Calculated properties

Task: estimate the RPBE ΔSCF on r²SCAN+rVV10 geometries result for a surface Mo atom (bonded to O and 10 Mo, and to O of the adsorbate; 1.1 Å below the adsorbate-free surface's top heavy atom; one of 3 alike) beside reacted RuO4 (split into O3Ru (on Mo) and O (on Mo)) on Mo(110) surface with a 1/2 ML (2×1) oxygen overlayer in threefold sites (adsorbed at a surface density of 0.89 × 10¹⁴ per cm²) (remark: its lab check passed, but had no case like this; other products may be lower).
Answer: molybdenum 3d5/2 electron binding energy below the Fermi level after calibration against a single experimental peak 228.19 eV and E_B(Mo 3d5/2) − E_B(substrate Mo 3d5/2) 0.29 eV